{"compound": "MoLaN3", "space_group": "C2/c", "system": "(010) face", "method": "r2SCAN meta-GGA", "specific surface energy [J m-2]": 0.9}
{"compound": "SnZrMg2", "space_group": "P4/mmm", "system": "(111) face", "method": "r2SCAN meta-GGA", "specific surface energy [J m-2]": 1.1}
{"compound": "Pd4Pr3Ge4", "space_group": "Immm", "system": "(015) face", "method": "r2SCAN meta-GGA", "specific surface energy [J m-2]": 1.1}
{"compound": "SbTe", "space_group": "P-3m1", "system": "(10-15) face", "method": "r2SCAN+D4", "specific surface energy [J m-2]": 0.4}
{"compound": "Al2ZrGe", "space_group": "I4/mmm", "system": "(001) face", "method": "r2SCAN meta-GGA", "specific surface energy [J m-2]": 1.3}
{"compound": "ZrSb", "space_group": "P6_3/mmc", "system": "(10-11) face", "method": "r2SCAN meta-GGA", "specific surface energy [J m-2]": 1.0}
{"compound": "Y2O5C", "space_group": "Cmcm", "system": "(100) face", "method": "r2SCAN meta-GGA", "specific surface energy [J m-2]": 0.8}
{"compound": "schafarzikite-type NiSb2O4", "system": "(110) face", "method": "r2SCAN meta-GGA", "specific surface energy [J m-2]": 0.3}